DFT results

| compound | system | method | remark | electron affinity [eV] |
|---|---|---|---|---|
| WSSe | neutral S vacancy (site 2 of 3) in a sheet, 27-atom cell | DFT (PBEsol) | doubtful | 4.42 |